Simulation summary

Q: What does ωB97M-V/SMD//B3LYP-D4 give for the intermediate in the aqueous cleavage of the In-As bond of In(OH)2(H2O)-AsH2 (a cluster model of InAs) by acid hydrolysis with H3O⁺ (3 further explicit waters, etchant at 1 mol/L, hydrolysis; at this point: with the bond whole and no new group other than water on the metal)?
A: The In-As Wiberg bond order (bond to the leaving group) is 0.53 and the intrinsic atomic orbital charge on the leaving As is 0.30 e.